Computed values

When NiPd3Pt2Si3 (Amm2) is calculated with DFT (PBE), the mean distance from Ni to its 4 nearest neighbours is 2.371 Å.